Computed values

Compound & Symmetry & Case & Functional & Remark & Result \\
\hline
Ag1 Cu6 & I4/mmm & gold incorporated on the silver sublattice ($\mathrm{Au_{Ag}}$), 1 of 5 replaced & SevenNet-0 (machine-learned potential) & - & substitution energy E$_{sub}$ -0.3 eV \\
Hg1 S1 Te3 Zn3 & P3m1 & neutral tellurium vacancy defect ($\mathrm{v_{Te}}$) (next to 3 Hg and 1 Zn), 32 atoms/cell & HSE06 hybrid DFT & - & calculated largest spacing between adjacent energy levels near the Fermi level 0.605 eV; calculated E$_{gap}$ (HOMO-LUMO) 0.605 eV \\
In1 N1 Sc2 & - & thin film exposing the (10$\bar{1}$0) face, thickness: approx. 14 Å, indexing: ordered cell & HISS & - & calculated band-gap energy 0.0 eV \\
Cu1 Pd1 Sc1 & Cmcm & neutral scandium-on-copper antisite ($\mathrm{Sc_{Cu}}$), 36-site supercell, all Δμ = 0 relative to the elemental phases & r2SCAN meta-GGA & - & formation enthalpy -0.3 eV \\
LiZrSe2 & P-3m1 & (10-10) surface, 9.6 Å film & GGA-PBEsol & - & work function φ 4.6 eV \\
Co2 Ge1 Ir1 Ni3 Si5 & Pmm2 & - & r2SCAN meta-GGA & - & 589 nm reflectivity 48.95 %; RI at 589 nm 3.515; k (589 nm) 2.676; RI at 193 nm 2.075; k (193 nm) 2.596 \\
Ag4 Zn5 (1 0 0) surface & I4/mmm & 4.1 Å slab & DFT-LDA & - & calculated band-gap energy 0.0 eV \\
Cu2 La1 Sb1 Sn1 & P4/nmm & - & r2SCAN meta-GGA & - & cell parameter a 4.476 Å; unit cell dimension c 10.75 Å; calculated density 7.811 g/cm3; mean nearest-neighbor separation 2.751 Å; smallest interatomic separation 2.530 Å \\
Ni1 O4 W1 (0 1 0) surface & P2$_{1}$/c & 4.7 Å slab & BEEF-vdW & - & valence band maximum below the vacuum level 7.7 eV \\
CaHOAt & C2/m & (010) surface, 8.3 Å film & GGA-PBEsol & - & calculated band-gap energy 3.3 eV \\
Br6 Ca2 Mn1 & P$\bar{3}$1m & neutral calcium self-interstitial ($\mathrm{Ca_{i}}$), 27 atoms/cell & PBEsol+SOC & - & total spin magnetic moment of the cell 13 Bohr magnetons; largest on-site spin moment 4.348 Bohr magnetons; max. abs. orbital moment on a single atom 0.067 Bohr magnetons \\
Nb1 Ni3 & - & thin film exposing the (001) face, ≈14 Å thick, Nb → Sn substitution at the outermost Nb sites & GGA-PBEsol & - & DOS within ~0.2 eV of E$_{F}$ 0.750 states/eV per atom \\
Pt1 S2 Se4 Sn1 Zr1 & Cm & - & GGA-PBEsol & doubtful: it includes the strain energy of another functional's geometry & formation energy referenced to the Cm phases of ZrSnPtS$_{6}$ and ZrSnPtSe$_{6}$ 3.159 meV/atom \\
Hf2 S5 Se1 V1 & Cm & - & r2SCAN+rVV10 & - & largest on-site spin moment 1.179 Bohr magnetons; formation energy referenced to the P$\bar{3}$1m phases of VHf$_{2}$Se$_{6}$ and VHf$_{2}$S$_{6}$ -1.067 meV/atom \\
monoclinic ZrO$_{2}$ (1 1 0) surface & P2$_{1}$/c & 10.9 Å slab & optB88-vdW & - & valence band maximum below the vacuum level 6.2 eV \\
C1 Lu3 S3 Sc1 & Amm2 & - & GGA-PBEsol & - & ΔE$_{f}$ -1.7 eV per atom \\
AlTiSiN & P63mc & (11-20) surface, 7.1 Å film & DFT-LDA & doubtful: the cells may differ in a second way, such as a distortion that only some of them made, so their differences needn't come from the stated change & DOS within ~0.2 eV of E$_{F}$ 0.485 states/eV per atom \\
Mg6 Pd2 Zn1 (11$\bar{2}$0) surface & P$\bar{3}$m1 & 6.9 Å slab & r2SCAN meta-GGA & - & surface energy per unit area 0.9 J/m^2 \\
Cs2 F5 O1 V1 (1 0 0) surface & I4mm & 12.4 Å slab & HSE06 hybrid DFT & doubtful: the run may have ended in a false, metastable or unconverged electronic or spin state & E$_{vac}$ − E$_{CBM}$ 4.4 eV \\
Al3 Fe1 Zr2 & R$\bar{3}$m & neutral zirconium-on-iron antisite ($\mathrm{Zr_{Fe}}$), 24 atoms/cell & HSEsol & doubtful & spin polarization near E$_{F}$ -17.36 %; total spin magnetic moment of the cell 11.65 Bohr magnetons \\
Au4 Ba3 La1 & P4/mmm & neutral gold-on-lanthanum antisite ($\mathrm{Au_{La}}$), 32 atoms/cell & PBEsol+D3(BJ) & - & DOS within ~0.4 eV of E$_{F}$ 0.744 states/eV per atom \\
In3 Zr2 & P4/m & - & PET-OMat-S (machine-learned potential) & - & isotropic shear modulus μ (Hill approximation) 48.56 GPa; aggregate Young's modulus Y (VRH) 122.0 GPa; stiffness matrix element C11 140.7 GPa; stiffness matrix element C12 47.87 GPa; stiffness matrix element C13 63.10 GPa; stiffness matrix element C33 122.1 GPa \\
B1 scandium monosulfide & - & sodium on the scandium site, substituted fraction x = 1/16 & optB88-vdW & - & DOS within ~0.4 eV of E$_{F}$ 0.524 states/eV per atom \\
Gd3CuO6 & P-1 & - & r2SCAN meta-GGA & - & minimum optical phonon frequency ω$_{min}$ at the Γ point (imaginary modes negative) 73.04 cm^-1 \\
NiSe2 & - & Br substituting for Se in a sheet, 5.56% Br & MS1 & - & E$_{vac}$ − E$_{CBM}$ 5.0 eV \\
Sc4Ru3Si & P4/mmm & - & SG4 & - & DOS within ~0.2 eV of E$_{F}$ 0.534 states/eV per atom \\
Ge4 Mo3 Si4 Ta1 & Pm & gallium incorporated on the silicon sublattice ($\mathrm{Ga_{Si}}$) (next to 3 Ge, 3 Mo, 2 Si and 2 Ta), 1 of 8 replaced & HSE06 hybrid DFT & - & substitution energy E$_{sub}$ 0.9 eV \\
Cu5 Pt3 & R$\bar{3}$m & - & HSE06 hybrid DFT & - & DOS within ~0.4 eV of E$_{F}$ 0.343 states/eV per atom \\
Al1 O3 Si1 & P$\bar{3}$1m & - & M06-2X & - & calculated band-gap energy 7.2 eV \\
HfFeRhIn & F-43m & - & PBEsol+DMFT & - & largest long-lived d-shell local moment in the paramagnetic state 0.378 Bohr magnetons; largest instantaneous d-electron local moment 1.762 Bohr magnetons \\
Cd2 Te3 Zn1 & Pm & arsenic incorporated on the tellurium sublattice ($\mathrm{As_{Te}}$) (site 5 of 6), 1 of 12 replaced & r2SCAN meta-GGA & - & calculated largest spacing between adjacent energy levels near the Fermi level 1.205 eV; calculated E$_{gap}$ (HOMO-LUMO) 0.000 eV \\
Sb2 Se2 Te1 & R3m & nickel incorporated on the antimony sublattice ($\mathrm{Ni_{Sb}}$) (next to 3 Se and 3 Te), 1 of 14 replaced & r2SCAN+rVV10 & doubtful: the moment doesn't fit the electron count, so bands are partly filled on this k-mesh & total spin magnetic moment of the cell 1.25 Bohr magnetons; largest on-site spin moment 1.204 Bohr magnetons \\